DFT results

HSE06 on r²SCAN geometries run on amorphous-phase InGaZnO4, Zn atom (bonded to 4 O; 3.80 Å from the defect) at interstitial H (charge -1; as a hydroxyl; nearest metals In at 2.5 Å, In at 2.5 Å, In at 2.6 Å, Zn at 2.9 Å and Ga at 3.1 Å) (remark: such values missed their lab check; a learned potential made the glass; metals trap two of the electrons, and in HSE06 such forms are almost never as stable as charge +1; includes a lasting rearrangement of the glass; the sign means little, as η is near 1) finished: ⁶⁷Zn NQCC (C_Q) = -27.5 MHz